Formula  Space group  Theory  Result
monoclinic BaAl2Te4  P2/m, monoclinic  r²SCAN+rVV10  density ρ 4.72 g/cm3; energy above the lowest-energy combination of other phases 8 meV atom⁻¹; E_coh per atom 3.87 eV atom⁻¹
tetragonal Mg3Co4ZnGe3Sb  P4/nmm, tetragonal  r2SCAN meta-GGA  computed bandgap 0.00 eV